niobium arsenide in I4_1md, tetragonal, sheared by +1.5% between the [100] and [001] axes
functional: DFT (r2SCAN)
⟨d_NN⟩: 2.619 Å
d_min(As–first shell): 2.613 Å
longest As bond length in the first coordination shell: 2.637 Å

CuMnGaS3 in P1, spins 90° spiral
functional: DFT (PBEsol)
⟨d_NN⟩: 2.276 Å

IrAsTe in Pca21, -2.25% uniaxial strain along [010], other dimensions held
functional: hybrid DFT (HSE06)
⟨d_NN⟩: 2.501 Å
d_min(Te–first shell): 2.580 Å
longest Te bond length in the first coordination shell: 2.625 Å

AlInS3 in R3m, rhombohedral, keeping the AlInSe3 lattice
functional: HSE06+D3
⟨d_NN⟩: 2.440 Å
mean distance between the S site and its first-shell neighbors: 2.512 Å